Computed values

| crystal | case | theory | remark | forward activation barrier starting from the adsorbed reactant [eV] | TS energy relative to separated reactants [eV] | Ea,rev [eV] | largest cumulative energy rise between any state and a later one on the reaction pathway [eV] |
|---|---|---|---|---|---|---|---|
| Si(100)-(2×1), with one F on each dimer atom | etch step F2(g) → F (on a further Si and a further Si) + F (on its neighbour Si), with the surface's Si-Si parted (the first reaction of F2 near the Ge-Si dimer bond of (*Si)2(*SiF)GeF; Ge in place of the reacting Si atom), 1.18 nm² cell | HSE06-D3(BJ)//r²SCAN+rVV10 | r2SCAN+rVV10 missed its lab check on barriers; another bond may react more easily | 0.14 | 0.16 | 5.77 | 0.16 |